We ran scalar-relativistic Hartree-Fock on a pair of neutral N and Rh atoms in vacuum (lowest state found, impact parameter b = 0, vs. E<sub>cm</sub>) (remark: not checked against measurements) and found that its turning-point distance for a collision energy of 3000 eV is 0.2774 Å.
We ran scalar-relativistic LDA on a pair of neutral Li and Cs atoms in vacuum (lowest state found, impact parameter b = 0, vs. E<sub>cm</sub>) (remark: not checked against measurements) and found that its turning-point distance for a collision energy of 1 eV is 2.201 Å, its turning-point distance for a collision energy of 3 eV is 1.844 Å, its turning-point distance for a collision energy of 10 eV is 1.466 Å, its turning-point distance for a collision energy of 30 eV is 1.135 Å, its turning-point distance for a collision energy of 100 eV is 0.797 Å and its turning-point distance for a collision energy of 300 eV is 0.556 Å.
We ran scalar-relativistic r2SCAN on a pair of neutral Fe and Bi atoms in vacuum (lowest state found, impact parameter b = 0, vs. E<sub>cm</sub>) (remark: not checked against measurements; lacks spin-orbit coupling, which matters here) and found that its turning-point distance for a collision energy of 1 eV is 1.967 Å, its turning-point distance for a collision energy of 3 eV is 1.862 Å, its turning-point distance for a collision energy of 10 eV is 1.668 Å, its turning-point distance for a collision energy of 30 eV is 1.436 Å, its turning-point distance for a collision energy of 100 eV is 1.156 Å and its turning-point distance for a collision energy of 300 eV is 0.904 Å.
We ran scalar-relativistic LDA on an isolated pair of neutral Br and Re atoms (lowest electronic state found, head-on collision, by centre-of-mass energy) (remark: not checked against measurements; lacks spin-orbit coupling, which matters here) and found that its turning-point distance for a collision energy of 1 eV is 1.804 Å, its turning-point distance for a collision energy of 3 eV is 1.741 Å, its turning-point distance for a collision energy of 10 eV is 1.608 Å, its turning-point distance for a collision energy of 30 eV is 1.409 Å and its turning-point distance for a collision energy of 100 eV is 1.156 Å.
We ran scalar-relativistic r2SCAN on an isolated pair of neutral Be and Fe atoms (lowest electronic state found, head-on collision, by centre-of-mass energy) (remark: not checked against measurements) and found that its turning-point distance for a collision energy of 1 eV is 1.481 Å, its turning-point distance for a collision energy of 3 eV is 1.332 Å, its turning-point distance for a collision energy of 10 eV is 1.096 Å, its turning-point distance for a collision energy of 30 eV is 0.872 Å, its turning-point distance for a collision energy of 100 eV is 0.655 Å and its turning-point distance for a collision energy of 300 eV is 0.4612 Å.
When a pair of neutral Ga and Pb atoms in vacuum (lowest state found, impact parameter b = 0, vs. E<sub>cm</sub>) is calculated with scalar-relativistic LDA (remark: not checked against measurements), the turning-point distance for a collision energy of 300 eV is 0.925 Å, the turning-point distance for a collision energy of 1000 eV is 0.684 Å and the turning-point distance for a collision energy of 3000 eV is 0.503 Å.
When a pair of neutral Ar and I atoms in vacuum (lowest state found, impact parameter b = 0, vs. E<sub>cm</sub>) is calculated with scalar-relativistic PBE0 (remark: not checked against measurements), the turning-point distance for a collision energy of 1 eV is 2.485 Å, the turning-point distance for a collision energy of 3 eV is 2.176 Å, the turning-point distance for a collision energy of 10 eV is 1.818 Å, the turning-point distance for a collision energy of 30 eV is 1.488 Å, the turning-point distance for a collision energy of 100 eV is 1.160 Å and the turning-point distance for a collision energy of 300 eV is 0.862 Å.
When a pair of neutral P and Xe atoms in vacuum (lowest state found, impact parameter b = 0, vs. E<sub>cm</sub>) is calculated with scalar-relativistic ωB97M-V (remark: not checked against measurements), the turning-point distance for a collision energy of 1 eV is 2.692 Å, the turning-point distance for a collision energy of 3 eV is 2.080 Å, the turning-point distance for a collision energy of 10 eV is 1.740 Å, the turning-point distance for a collision energy of 30 eV is 1.454 Å, the turning-point distance for a collision energy of 100 eV is 1.127 Å and the turning-point distance for a collision energy of 300 eV is 0.831 Å.
When a pair of neutral C and S atoms in vacuum (lowest state found, impact parameter b = 0, vs. E<sub>cm</sub>) is calculated with scalar-relativistic PBE0 (remark: not checked against measurements; the basis may hold a barely bound electron too tightly), the turning-point distance for a collision energy of 3000 eV is 0.1728 Å.
When an isolated pair of neutral Be and Ag atoms (lowest electronic state found, head-on collision, by centre-of-mass energy) is calculated with scalar-relativistic MP2 (remark: not checked against measurements), the turning-point distance for a collision energy of 1000 eV is 0.3602 Å and the turning-point distance for a collision energy of 3000 eV is 0.2233 Å.
We ran scalar-relativistic LDA on a pair of neutral B and Br atoms in vacuum (lowest state found, impact parameter b = 0, vs. E<sub>cm</sub>) (remark: not checked against measurements) and found that its turning-point distance for a collision energy of 1 eV is 1.344 Å, its turning-point distance for a collision energy of 3 eV is 1.297 Å, its turning-point distance for a collision energy of 10 eV is 1.186 Å, its turning-point distance for a collision energy of 30 eV is 1.019 Å, its turning-point distance for a collision energy of 100 eV is 0.775 Å and its turning-point distance for a collision energy of 300 eV is 0.549 Å.
When a pair of neutral Ta and Ir atoms in vacuum (lowest state found, impact parameter b = 0, vs. E<sub>cm</sub>) is calculated with scalar-relativistic Hartree-Fock (remark: not checked against measurements), the turning-point distance for a collision energy of 300 eV is 0.987 Å, the turning-point distance for a collision energy of 1000 eV is 0.762 Å and the turning-point distance for a collision energy of 3000 eV is 0.580 Å.
We ran scalar-relativistic Hartree-Fock on an isolated pair of neutral B and O atoms (lowest electronic state found, head-on collision, by centre-of-mass energy) (remark: not checked against measurements) and found that its turning-point distance for a collision energy of 1000 eV is 0.1997 Å and its turning-point distance for a collision energy of 3000 eV is 0.1054 Å.
We ran scalar-relativistic ωB97M-V on a pair of neutral He and Ge atoms in vacuum (lowest state found, impact parameter b = 0, vs. E<sub>cm</sub>) (remark: not checked against measurements) and found that its turning-point distance for a collision energy of 1 eV is 1.623 Å, its turning-point distance for a collision energy of 3 eV is 1.337 Å, its turning-point distance for a collision energy of 10 eV is 1.054 Å, its turning-point distance for a collision energy of 30 eV is 0.821 Å, its turning-point distance for a collision energy of 100 eV is 0.580 Å and its turning-point distance for a collision energy of 300 eV is 0.3811 Å.
When a pair of neutral Na and Te atoms in vacuum (lowest state found, impact parameter b = 0, vs. E<sub>cm</sub>) is calculated with scalar-relativistic LDA (remark: not checked against measurements), the turning-point distance for a collision energy of 1000 eV is 0.515 Å and the turning-point distance for a collision energy of 3000 eV is 0.3452 Å.
We ran scalar-relativistic MP2 on a pair of neutral Ni and Zn atoms in vacuum (lowest state found, impact parameter b = 0, vs. E<sub>cm</sub>) (remark: not checked against measurements; far from CCSD(T), as second order isn't enough) and found that its turning-point distance for a collision energy of 1 eV is 1.687 Å, its turning-point distance for a collision energy of 3 eV is 1.594 Å and its turning-point distance for a collision energy of 10 eV is 1.422 Å.
We ran scalar-relativistic MP2 on the Nb + Nb system (two neutral atoms in free space) (lowest state found, impact parameter b = 0, vs. E<sub>cm</sub>) (remark: not checked against measurements; far from CCSD(T), as second order isn't enough) and found that its turning-point distance for a collision energy of 1 eV is 1.554 Å, its turning-point distance for a collision energy of 3 eV is 1.526 Å, its turning-point distance for a collision energy of 10 eV is 1.450 Å and its turning-point distance for a collision energy of 30 eV is 1.318 Å.
When an isolated pair of neutral Li and Nb atoms (lowest electronic state found, head-on collision, by centre-of-mass energy) is calculated with scalar-relativistic ωB97M-V (remark: not checked against measurements), the turning-point distance for a collision energy of 1000 eV is 0.3138 Å and the turning-point distance for a collision energy of 3000 eV is 0.1803 Å.
We ran scalar-relativistic CCSD(T) on an isolated pair of neutral Li and Sb atoms (lowest electronic state found, head-on collision, by centre-of-mass energy) (remark: not checked against measurements) and found that its turning-point distance for a collision energy of 1000 eV is 0.3345 Å and its turning-point distance for a collision energy of 3000 eV is 0.2021 Å.
We ran scalar-relativistic LDA on a pair of neutral Fe and Ni atoms in vacuum (lowest state found, impact parameter b = 0, vs. E<sub>cm</sub>) (remark: not checked against measurements) and found that its turning-point distance for a collision energy of 1000 eV is 0.520 Å and its turning-point distance for a collision energy of 3000 eV is 0.3688 Å.
When an isolated pair of neutral Ne and Ag atoms (lowest electronic state found, head-on collision, by centre-of-mass energy) is calculated with scalar-relativistic LDA (remark: not checked against measurements), the turning-point distance for a collision energy of 1000 eV is 0.4876 Å and the turning-point distance for a collision energy of 3000 eV is 0.3199 Å.
When a pair of neutral Kr and Re atoms in vacuum (lowest state found, impact parameter b = 0, vs. E<sub>cm</sub>) is calculated with scalar-relativistic LDA (remark: not checked against measurements), the turning-point distance for a collision energy of 300 eV is 0.932 Å, the turning-point distance for a collision energy of 1000 eV is 0.688 Å and the turning-point distance for a collision energy of 3000 eV is 0.508 Å.
We ran scalar-relativistic Hartree-Fock on a pair of neutral He and Be atoms in vacuum (lowest state found, impact parameter b = 0, vs. E<sub>cm</sub>) (remark: not checked against measurements) and found that its turning-point distance for a collision energy of 1 eV is 1.779 Å, its turning-point distance for a collision energy of 3 eV is 1.138 Å, its turning-point distance for a collision energy of 10 eV is 0.784 Å, its turning-point distance for a collision energy of 30 eV is 0.565 Å, its turning-point distance for a collision energy of 100 eV is 0.3479 Å and its turning-point distance for a collision energy of 300 eV is 0.1832 Å.
When a pair of neutral Mn and Ba atoms in vacuum (lowest state found, impact parameter b = 0, vs. E<sub>cm</sub>) is calculated with scalar-relativistic MP2 (remark: not checked against measurements; less sure, as one determinant describes the pair poorly), the turning-point distance for a collision energy of 3 eV is 2.257 Å.